When Si solute in HfC in Fm-3m (chemical-potential range limited by precipitation of the pure elements or by vacancies forming spontaneously, without other compounds as competing phases) is calculated with RPBE on r2SCAN geometries (remark: the same calculation in r2SCAN missed its lab check), the activation energy for C-vacancy-mediated diffusion at equilibrium under Hf-rich conditions, referenced to the most stable site is 2.68 eV and the equilibrium activation energy Q for diffusion via C vacancies in the C-rich limit, measured from its lowest-energy site is 3.80 eV.